formula; symmetry; method; result
In₃Pd₁₂Cr; P4/mmm; r²SCAN; "average QTAIM atomic volume of Cr 10.8 Å^3; average QTAIM atomic volume of Pd 16.3 Å^3; average QTAIM atomic volume of In 14.5 Å^3"
Sr2Pt3GaAl4; P-4m2; r²SCAN; "average QTAIM atomic volume of Sr 17.9 Å^3; average QTAIM atomic volume of Pt 34.9 Å^3; average QTAIM atomic volume of Ga 23.4 Å^3; average QTAIM atomic volume of Al 8.9 Å^3"
Ba9La2S12; C2/m; r2SCAN+rVV10; "average QTAIM atomic volume of Ba 27.6 Å^3; average QTAIM atomic volume of La 22.2 Å^3; average QTAIM atomic volume of S 37.1 Å^3"
C₁₃H₁₆O₂; P1̄; r2SCAN+rVV10; "average QTAIM atomic volume of C 8.7 Å^3; average QTAIM atomic volume of H 6.5 Å^3; average QTAIM atomic volume of O 13.4 Å^3"
GaRhFeV; F4̄3m; r²SCAN; "average QTAIM atomic volume of V 9.8 Å^3; average QTAIM atomic volume of Fe 12.3 Å^3; average QTAIM atomic volume of Rh 17.5 Å^3; average QTAIM atomic volume of Ga 12.3 Å^3"
IrLuSr₃O₆; R3̄c; r²SCAN; "average QTAIM atomic volume of Sr 16.1 Å^3; average QTAIM atomic volume of Lu 12.5 Å^3; average QTAIM atomic volume of Ir 12.9 Å^3; average QTAIM atomic volume of O 13.6 Å^3"
Ga₆AgLa; P4/mmm; r²SCAN; "average QTAIM atomic volume of La 23.6 Å^3; average QTAIM atomic volume of Ag 19.6 Å^3; average QTAIM atomic volume of Ga 19.2 Å^3"
CaLa3Al8; R3m; r²SCAN; "average QTAIM atomic volume of Ca 14.5 Å^3; average QTAIM atomic volume of La 23.8 Å^3; average QTAIM atomic volume of Al 22.4 Å^3"